Simulation summary

Tc$_{5}$ZnGa$_{3}$Si$_{6}$ [#2]; HSE06; computed energy gap: 1.10 eV
ZnSiAs2 [Pna21]; r2SCAN; computed energy gap: 1.33 eV; vs measured: ZnSiAs2 (chalcopyrite, I-42d): band gap = 1.7 eV (298 K)
hexagonal Ba<sub>2</sub>Ge<sub>5</sub>Si<sub>3</sub>O<sub>18</sub> [P-6, no. 174]; HSE06; computed energy gap: 5.39 eV
monoclinic Tl<sub>5</sub>SbO<sub>4</sub> [P2/m, no. 10]; HSE06; computed energy gap: 0.00 eV
tetragonal NbAcO<sub>4</sub> [I4<sub>1</sub>/a, no. 88]; HSE06; computed energy gap: 6.05 eV
rhombohedral Sr<sub>2</sub>TlSbO<sub>6</sub> [R-3, no. 148]; DD-r2SCANH with spin-orbit coupling; computed energy gap: 3.09 eV
tetragonal SnAlLiS<sub>4</sub> [I-4, no. 82]; DD-r2SCANH with spin-orbit coupling; computed energy gap: 4.38 eV
cubic Co<sub>2</sub>H [Pn-3m, no. 224]; r2SCAN; computed energy gap: 0.00 eV
cubic ReDyCaH<sub>6</sub> [F-43m, no. 216]; HSE06 (remark: 4f levels left out); computed energy gap: 3.04 eV
monoclinic NbTeCl<sub>3</sub> [C2, no. 5]; HSE06; computed energy gap: 1.83 eV
SrPoF6 [R-3]; PBEsol; computed energy gap: 4.24 eV
hexagonal Li<sub>12</sub>K<sub>2</sub>S<sub>7</sub> [P-6, no. 174]; r2SCAN; computed energy gap: 4.64 eV
monoclinic PbBaO<sub>2</sub> [C2/c, no. 15]; HSE06; computed energy gap: 2.57 eV
cubic CoCaKH<sub>6</sub> [F-43m, no. 216]; evGW0; computed energy gap: 3.75 eV
orthorhombic lanthanum tantalate; DD-r2SCANH with spin-orbit coupling; computed energy gap: 5.64 eV
orthorhombic Mg<sub>2</sub>CuCsTe<sub>3</sub> [Ama2, no. 40]; HSE06; computed energy gap: 1.70 eV
tetragonal AuPt<sub>2</sub>La<sub>4</sub> [I-42d, no. 122]; r2SCAN; computed energy gap: 0.00 eV
rhombohedral TaSr<sub>3</sub>LiO<sub>6</sub> [R-3c, no. 167]; HSE06; computed energy gap: 5.43 eV
triclinic MgP<sub>2</sub>H<sub>2</sub>F<sub>10</sub> [P-1, no. 2]; HSE06; computed energy gap: 9.35 eV
TeO2 [Fdd2]; G0W0 with spin-orbit coupling; computed energy gap: 4.85 eV; vs measured: TeO2 (α, P41212): optical gap = 3.75 eV
Ag2PdO2 [Immm]; HSE06; computed energy gap: 0.99 eV
tetragonal BeSrSiO<sub>4</sub> [I-4, no. 82]; HSE06; computed energy gap: 6.87 eV
Ba3Ta6Si4O26 [P-62m]; HSE06; computed energy gap: 4.65 eV
tetragonal Sn<sub>4</sub>CuKTe<sub>5</sub> [I-4, no. 82]; HSE06; computed energy gap: 0.98 eV